First-principles data

compound, space group, case, method, remark, result
MgAl₂O₄, "Fd3̄m, #227", "cleavage fracture on (111) planes, spinel structure, cut between atomic planes 0.58 Å apart, Mg outermost on one side and Al on the other", r2SCAN, not checked against measurements; may depend on the slab's thickness, sum of the unrelaxed surface energies of the two cleavage faces (γ1 + γ2) 6.99 J/m²; rigid decohesion energy per bond crossing the cleavage plane 2.46 eV
HfC, "Fm3̄m, #225", "cleavage fracture on (111) planes, fracture surfaces ending in Hf and C layers respectively, originally 1.34 Å apart", RPBE on rescaled r2SCAN geometries, not checked against measurements; may be of another magnetic state, "sum of the unrelaxed surface energies of the two cleavage faces (γ1 + γ2) 10.49 J/m²; critical stress σc for rigid cleavage, estimated at the r²SCAN peak-stress opening 65.5 GPa"